Simulation summary

GaN, Li-on-Ga substitution (LiGa), charge 0, spin 1, about Cs symmetry, nucleus: Ga with 4 N at 1.92 to 1.96 Å, 1.96 Å from the atom with the most spin, mean of 3 alike by PBEsol on HSE06 geometries (remark: the isotropic part lacks core polarization) → isotropic hyperfine parameter a(⁶⁹Ga) -33.9 MHz, ⁶⁹Ga anisotropic hyperfine parameter b (A∥ = a + 2b) 0.99 MHz